Calculated properties

When a neutral Si-on-Ge antisite (site 3 of 5) in Sn2Ge5Si (space group Pmm2) (32-atom cell) is calculated with PBEsol0, the calculated maximum gap around the Fermi energy is 0.756 eV and the calculated ε(lowest unoccupied) − ε(highest occupied) is 0.756 eV. We ran HSE12s on the (110) surface of ZrCu2Zn (space group Fm-3m) (8.7 Å film) (remark: doubtful: it includes the strain energy of another functional's geometry) and found that its specific surface energy is 1.8 J/m². We ran DFT-LDA on the tetragonal Al3CoNi3Pt(110) surface (space group P4mm, No. 99) (film 10.0 angstroms in thickness) (remark: doubtful: it includes the strain energy of another functional's geometry) and found that its specific surface energy is 2.3 J/m². When a Zn-for-Al substitution in cubic Al2LaY (space group Fm-3m, No. 225) (1 in every 16 substituted) is calculated with r²SCAN, the length of lattice vector a is 7.409 angstrom, the average distance from the dopant site to its 8 nearest neighbors is 3.182 angstrom and the relative variation of the volume per atom is -0.113 %. When a neutral F monovacancy in trigonal BiCsF6Hg (space group P312, No. 149) (27-atom host supercell, chemical potentials taken from the elemental phases) is calculated with r²SCAN, the defect formation enthalpy ΔHf is 3.5 eV. We ran optB88-vdW on the monoclinic IrLa3Pt(110) surface (space group C2/m, No. 12) (film 8.2 angstroms in thickness) and found that its vacuum work function is 2.3 eV. We ran rMS-RPBEl on the (10-10) surface of HfZr2 (space group P6/mmm) (12.9 Å film) and found that its density of states within about 0.2 eV of the Fermi energy is 1.002 states/eV per atom. When a C-for-N substitution (site 2 of 4) in orthorhombic Al5Ga2N7 (space group Imm2, No. 44) (dopant: C, 14.3%) is calculated with HSE, the calculated maximum gap around the Fermi energy is 1.402 eV and the calculated ε(lowest unoccupied) − ε(highest occupied) is 0.000 eV. We ran PBEsol+D3(BJ) on the tetragonal Al4GaN5(100) surface (space group I-4, No. 82) (film 10.4 angstroms in thickness) and found that its calculated minimum vertical band gap is 0.812 eV. When the hexagonal SeTi(11-20) surface (space group P-6m2, No. 187) (film 11.8 angstroms in thickness) is calculated with r²SCAN, the specific surface energy is 1.3 J/m². We ran GGA-PBEsol on the hexagonal AuCuPt2(11-20) surface (space group P63/mmc, No. 194) (film 4.1 angstroms in thickness) (remark: doubtful) and found that its density of states within about 0.2 eV of the Fermi energy is 1.218 states/eV per atom. We ran HISS+SOC on a (110)-cut slab of InMgPt (with a thickness of about 11 Å) and found that its density of states within about 0.2 eV of the Fermi energy is 0.408 states/eV per atom. When a (10-11)-cut slab of B2Zr (with a thickness of about 13 Å) is calculated with HSE, the density of states within about 0.2 eV of the Fermi energy is 0.158 states/eV per atom. When trigonal AlCu2 (space group P-3m1, No. 164) is calculated with PBEsol+D3(BJ) (remark: doubtful: it includes the strain energy of another functional's geometry), the heat of formation is -0.2 eV atom⁻¹. When AlCu2 (γ) is measured, the formation enthalpy is -68.9 kJ/mol. We ran GGA-PBEsol on a sheet of VMn3Te8 (remark: doubtful: the moment doesn't fit the electron count, so bands are partly filled on this k-mesh) and found that its largest atomic spin magnetic moment is 2.780 μ_B. We ran GGA-PBEsol on a neutral Si antisite on the Ag site in tetragonal AgBaMg2Si (space group I4mm, No. 107) (calculated in a cell of 25 atoms) and found that its density of states within about 0.4 eV of the Fermi energy is 0.397 states/eV per atom.